Calculated properties

| compound | space group | system | theory | remark | result |
|---|---|---|---|---|---|
| Pt7Sn | Fm-3m | - | HSE12s | - | B_0 249 GPa |
| Ti-Zn-Al compound TiZnAl | P-6m2, No. 187 | - | HSE06 | - | Debye temperature (elastic) 555.5 K |
| CuInSiS4 | I-4 | -1% biaxial strain in the (001) plane | PBEsol | - | calculated E_g 1.55 eV |
| cesium silver arsenide (Cs3Ag3As2) | R-3m, No. 166 | - | LDA | - | calculated minimum vertical band gap 1.514 eV |
| Cs3K2AgSb2 | R-3m | -4.5% biaxial strain in the (0001) plane | HSE06 | - | calculated E_g 1.79 eV |
| cesium copper bismuth chloride (CsCu2BiCl6) | R-3, No. 148 | at p = 1 GPa | MACE-MPA-0+D3(BJ) (machine-learned potential) | - | average volume per atom 31.0 Å³/atom |
| lead zinc sulfide (Pb3Zn2S5) | R-3m, No. 166 | - | LDA (VWN) | doubtful: the gap is so narrow that the bands may be crossed or inverted | calculated E_g 0.11 eV |
| Cu-Sn compound Cu2Sn | Fm-3m, No. 225 | - | r²SCAN | - | theoretical density 7.587 g/cm^3; mean nearest-neighbour distance 2.595 Å; lattice parameter a 5.993 Å; mean Sn-site bond distance (CN = 8) 2.595 Å |
| Y6AsPS4 | C2/m | - | PBEsol | - | average volume per atom 21.2 Å³/atom |
| In3Ga3P4As2 | P3m1 | - | PBEsol | - | G_H 36.12 GPa; modulus of elasticity (Hill average) 92.21 GPa; C11 119.0 GPa; C12 45.92 GPa; C13 35.08 GPa; C33 150.0 GPa |
| LuTeH | P-6m2 | - | TM | doubtful | m_e* 0.30 m_0 |
| barium iron zinc fluoride (BaFeZnF6) | P312, No. 149 | - | TPSS | doubtful: it includes the strain energy of another functional's geometry | heat of formation -2.71 eV atom⁻¹ |
| AlPS2Se2 | C2, No. 5 | - | LDA | doubtful: it includes the strain energy of another functional's geometry | heat of formation -0.49 eV atom⁻¹ |
| yttrium zirconium oxide (Y3ZrO) | Pm-3m, No. 221 | - | r²SCAN | - | mean density of states in a window of roughly ±0.2 eV centred on E_F 1.192 states/eV per atom; ħω_p (directional average) 3.406 eV; direction-averaged resistivity scaling figure of merit (ρ_0λ) 14.28 10⁻¹⁶ Ω m² |
| GeBiTe3 | R-3, No. 148 | in the unit cell of GeSbTe3 | optB88-vdW | doubtful: the gap is so narrow that the bands may be crossed or inverted | calculated E_g 0.14 eV |
| In4PAs2Sb | R3m, No. 160 | - | MACE-MPA-0 (machine-learned potential) | - | average volume per atom 30.4 Å³/atom |
| Ti-Pt-Ag compound TiPtAg | P4/nmm, No. 129 | - | r²SCAN | - | ρλ along the c-axis 23.70 10⁻¹⁶ Ω m² |
| α-magnesium sesquicarbide | - | (001) in-plane biaxial strain of -3.6% | LDA | - | E_strained − E_unstrained 19.56 meV/atom; mean in-plane stress σ_∥ (positive = tensile) -6.965 GPa |
| SnGe3Si6 | Imm2, No. 44 | (100) in-plane biaxial strain of +3% | r²SCAN | doubtful: the gap is so narrow that the bands may be crossed or inverted | calculated E_g 0.07 eV |
| hafnium zirconium vanadium nitride (Hf2ZrVN4) | Pmmm, No. 47 | - | r2SCAN+D3(BJ) | - | heat of formation -1.81 eV atom⁻¹ |
| Mo-Ru-Ni compound Mo2RuNi | Cmmm, No. 65 | - | r²SCAN | - | theoretical density 10.57 g/cm^3; mean nearest-neighbour distance 2.676 Å; lattice parameter a 5.352 Å; b-axis lattice constant 7.554 Å; lattice constant c 2.732 Å; minimum Ru–neighbor distance d_min 2.676 Å |
| W-Mn-Pt compound WMn2Pt | P4/mmm, No. 123 | +1.6% [110] uniaxial strain, lateral dimensions fixed | LDA | - | mean density of states in a window of roughly ±0.2 eV centred on E_F 0.946 states/eV per atom; mean magnitude of the group velocity on the Fermi surface 3.374 10⁵ m/s; spin polarisation near the Fermi level -15.51 %; largest on-site spin moment 0.856 μB; E_strained − E_unstrained 5.360 meV/atom; stress along the uniaxial loading direction (positive for tension) 8.600 GPa |
| GaAlPSb | R3m, No. 160 | - | PBEsol | - | polycrystalline transverse sound velocity 2.968 km/s; Debye temperature (elastic) 339.3 K |
| Bi3AsS2Se4 | Cm, No. 8 | - | rVV10 | - | average volume per atom 27.6 Å³/atom |